First-principles data

| Compound | Space group | Method | Result |
|---|---|---|---|
| GaZn2Ir2NiZr3 | Amm2, #38 | r2SCAN | states at Fermi level with spin-orbit coupling 0.62 per eV per atom |
| Ba5Sr2Au2 | P-3m1 | r2SCAN | states at Fermi level with spin-orbit coupling 1.00 per eV per atom |
| Ga4CuPt3Y2 | P-4m2, #115 | r2SCAN | states at Fermi level with spin-orbit coupling 0.50 per eV per atom |
| TaNbW | C2/m | r2SCAN | states at Fermi level with spin-orbit coupling 0.92 per eV per atom; cohesive energy with spin-orbit coupling 7.20 eV/atom |
| SnIn3Mg4 | Pmma, #51 | r2SCAN | states at Fermi level with spin-orbit coupling 0.40 per eV per atom |
| Bi3Au4Sb | Pm-3m, #221 | r²SCAN+rVV10 | states at Fermi level with spin-orbit coupling 0.48 per eV per atom |
| BaCaPtSi3 | Fmmm | r2SCAN | states at Fermi level with spin-orbit coupling 0.41 per eV per atom |
| Hf2MoIn | P4/mmm | r2SCAN | states at Fermi level with spin-orbit coupling 0.52 per eV per atom |
| Au2NiCa8 | C2/m, #12 | r2SCAN | states at Fermi level with spin-orbit coupling 0.75 per eV per atom |
| LaRh4Bi | F-43m | r2SCAN | states at Fermi level with spin-orbit coupling 0.61 per eV per atom |
| Bi5Sn2Ba4 | P2/m, #10 | r²SCAN+rVV10 | states at Fermi level with spin-orbit coupling 0.40 per eV per atom |
| PdCa2Sb2 | C2/m, #12 | r²SCAN+rVV10 | states at Fermi level with spin-orbit coupling 0.50 per eV per atom |
| Ti12PtIn3 | P4/mmm | r2SCAN | states at Fermi level with spin-orbit coupling 0.51 per eV per atom |
| Zn5HfMg4 | P4/mmm, #123 | r2SCAN | states at Fermi level with spin-orbit coupling 0.30 per eV per atom; cohesive energy with spin-orbit coupling 2.13 eV/atom |
| BaAu2In5 | C2/m | r2SCAN | states at Fermi level with spin-orbit coupling 0.33 per eV per atom |
| BiRh2La | Pnma, #62 | r2SCAN | states at Fermi level with spin-orbit coupling 0.82 per eV per atom |